Simulation summary

the reaction Hf(MeCp)(NH)* + H* → Hf(NH)* + MeCpH* on Hf/N-terminated HfN(100) (MeCpH: 1-methylcyclopentadiene) was studied in rev-vdW-DF2 (remark: the saddle is only one stage's, and another may be higher; a lower path, on which other bonds change too, may exist; DFT didn't follow the whole path), where its TS Hf···C distance (bond cleavage) equals 3.28 Å, its transition-state C–H distance for the bond being formed equals 1.12 Å, its TS imaginary mode frequency with a frozen slab (absolute value) equals 48 1/cm, its q_Bader(ads) at the TS equals -1.26 e and its ΔZPE‡ (forward) equals 0.03 eV.